DFT results

LAK on r²SCAN geometries gives an O atom (bonded to 1 In and 2 Ga; 3.06 Å from the defect) at an O vacancy (charge 0; the missing O was bonded to 2 In and 1 Ga; nearest metals In at 1.6 Å, Ga at 1.8 Å, In at 2.7 Å, Ga at 3.0 Å and Ga at 3.3 Å) in amorphous In-Ga-O with In:Ga = 1:2 (remark: such values missed their lab check; a learned potential made the glass) a ¹⁷O quadrupolar coupling constant C_Q of 4.17 MHz.

DD-PBE0 on r²SCAN geometries predicts that interstitial Ga in amorphous Zn2SiO4 (lowest-energy site per supercell, averaged over supercells) (remark: not checked against measurements; a learned potential made the glass; a charge between them is left out, as it didn't stay on the guest) has a charge-state transition level (+3/+1) referenced to the VBM of 3.58 eV.